First-principles data

Formula	Symmetry	System	Method	Result
Ba4NiO6	R-3c	neutral Li interstitial, 44-atom cell, from the pure elements	PBEsol	formation energy -0.49 eV
SrZrPdTe3	P21/m	-	PET-OMAD-S+D3(BJ) (machine-learned potential)	bulk modulus 56 GPa